First-principles data

MoAg (space group P21/m) was studied in LDA, where its density of states within about 0.2 eV of the Fermi level equals 0.556 states/eV per atom.